Computed values

As<sub>2</sub>Ga<sub>3</sub>P (space group Cc) by HSE → length of lattice vector a 6.862 Å, lattice parameter b 11.89 Å, c-axis lattice parameter 6.860 Å, mass density 4.909 g/cm^3, average nearest-neighbour interatomic distance 2.398 Å, interaxial angle β in the conventional cell 109.4 °
AuCu<sub>6</sub>In<sub>2</sub> (space group C2/m) by GGA-PBEsol → E<sub>f</sub> -0.01 eV atom⁻¹